DFT results

reaction ReO3(g) → ReO2(g) + O(g) by PBE0-D3(BJ)//ωB97X-D3(BJ) (remark: not checked against measurements) => BDE at 0 K 6.38 eV
the gas-phase dissociation MoF5Cl → MoF5 + Cl by r²SCAN-D4//ωB97X-D3(BJ) (remark: not checked against measurements) => BDE at 0 K 2.53 eV
the gas-phase dissociation TaO(NH2)2 → Ta(NH2)2 + O by r²SCAN-D4//ωB97X-D3(BJ) (remark: not checked against measurements) => BDE at 0 K 8.50 eV
reaction TaF2(OH)(g) → TaF(OH)(g) + F(g) by PBE0-D3(BJ)//ωB97X-D3(BJ) (remark: not checked against measurements; a ground state's spin is unsure) => BDE at 0 K 6.37 eV
gas-phase dissociation TiF(NMe2) → TiF + NMe2 by PBE0-D3(BJ)//ωB97X-D3(BJ) (remark: not checked against measurements) => BDE at 0 K 3.42 eV
vapor-phase W(CF3)F5 splitting into neutral WF5 and CF3 fragments by ωB97M-V//ωB97X-D3(BJ) (remark: not checked against measurements) => BDE at 0 K 1.70 eV
gas-phase dissociation V(NEtMe)3 → V(NEtMe)2 + NEtMe by r²SCAN-D4//ωB97X-D3(BJ) (remark: not checked against measurements) => BDE at 0 K 3.13 eV
gas-phase dissociation Al(vinyl)Cl2 → Al(vinyl)Cl + Cl by PBE0-D3(BJ)//ωB97X-D3(BJ) (remark: not checked against measurements) => BDE at 0 K 4.99 eV